With DFT (r2SCAN), we obtain for CdZn4O5 in P2_1, No. 4 a volume of 12.6 Å³/atom.
With hybrid DFT (HSE06), we obtain for MgCdGe2P4 in I-4, No. 82 a calculated least direct gap of 2.19 eV, a density of 3.79 g/cm³ and an energy above competing phases of -1 meV/atom.
With DFT (r2SCAN), we obtain for KLaRuH6 in F-43m, No. 216 an energy to give off H2 of 1.35 eV per molecule and a mass that the first step gives off as H2 of 1.41 %.
Calculations on CoIr in I4_1/amd, No. 141 with DFT-LDA yield a twist of the spin spiral, by the generalised Bloch theorem of 0 ° per nm.
Calculations on Lu4Co4Tl3Ga in Pmm2, No. 25 with DFT (PBEsol) yield a formation energy of -0.28 eV/atom.
Calculations on HfTaN3 in R-3, No. 148 with r2SCANh yield a volume of 12.0 Å³/atom.
Calculations on TcRu3 in P-6m2, No. 187 with DFT (r2SCAN) yield a formation energy of -0.04 eV/atom.
Calculations on Bi2FePdO6 in P2_1/c, No. 14 with r2SCAN+U+rVV10 yield a formation energy of -1.22 eV/atom.
With r2SCAN+U, we obtain for BaCuB2O5 in C2, No. 5 (remark: the magnetic order is undecided) a largest atomic moment of 0.70 μB, a magnetisation of 0.10 T and a lead of parallel spins over the best other order of 0.0 meV per magnetic atom.
Calculations on Ruddlesden-Popper Sr3Fe2O6 with hybrid DFT (HSE06) yield a calculated band gap of 3.32 eV.
With DFT (r2SCAN), we obtain for LuCr4Si2 in Pnnm, No. 58 (remark: the magnetic order is undecided) a largest atomic moment of 2.61 μB, a magnetisation of 0.08 T and a size of the spin polarisation at Fermi level of 19 %.
With r2SCAN+rVV10, we obtain for ZrWTe4 in Cm, No. 8 a formation energy of -0.51 eV/atom.